DFT results

RhSi [Pnma] by r2SCAN -> 0 K compliance matrix element S22 6.84 1/TPa, 0 K compliance matrix element S12 -0.99 1/TPa, 0 K compliance matrix element S23 -2.76 1/TPa
MnFe₃Si₈ [P4/mmm] by r2SCAN + spin-orbit coupling -> Mn orbital magnetic moment (spin quantization axis along a) 0.031 Bohr magnetons